Calculated properties

| Crystal | Space group | Functional | Formation enthalpy [eV per atom] |
|---|---|---|---|
| delafossite silver aluminate | R-3m | DFT (LDA) | -2.26 |